DFT results

Task: estimate the PBEsol result for BaPdInSi2 in I4mm.
Answer: stiffness matrix element C33 122.7 GPa, stiffness matrix element C44 33.18 GPa, ħω_p (directional average) 4.205 eV, ωp (basal plane) 4.121 eV, Drude ħω_p (c-axis component) 4.370 eV and (ρλ)_avg over directions 20.34 10⁻¹⁶ Ω m²

Task: estimate the SevenNet-l3i5+D3(BJ) (machine-learned potential) result for γ-InSe in R3m.
Answer: mean atomic volume 29.8 Å^3/atom

Q: What does PBEsol give for Al3GaPAs3 in Amm2 (+3% (001) biaxial strain, out-of-plane dimension fixed)?
A: The E(ε) − E(0) is 19.43 meV per atom and the mean biaxial stress (tension positive) is 4.447 GPa.

Task: estimate the r²SCAN result for V2Ti4CN5 in P3m1.
Answer: DOS within ~0.4 eV of EF 0.425 states/eV per atom

Task: estimate the r²SCAN result for TaInTe4 in P2/c.
Answer: theoretical density 7.077 g/cc, mean NN distance 2.768 Å, a 6.331 Å, b 8.439 Å, lattice constant c 7.088 Å and angle β between the conventional lattice vectors a and c 92.61 °

Q: What does optB88-vdW give for LaRuZn in P-6m2?
A: The E_f is -0.21 eV per atom.

Q: What does r²SCAN give for zinc-blende aluminum nitride (+1.12% shear deformation between [110] and [001])?
A: The E(ε) − E(0) is 0.813 meV per atom and the shear stress is 2.224 GPa.

Q: What does PBEsol give for Cd2BeTe3 in Cc?
A: The a is 7.538 Å, the b is 13.20 Å, the lattice constant c is 7.489 Å, the theoretical density is 5.798 g/cc, the mean NN distance is 2.557 Å and the angle β between the conventional lattice vectors a and c is 108.6 °.